DFT results

At the r2SCAN level, the (10-11) surface of Mg4Pd3Au in R-3m (ending in half a plane of Au over Mg) shows a perpendicular relaxation of the outermost gold atoms away from the slab's central plane of -0.24 angstrom.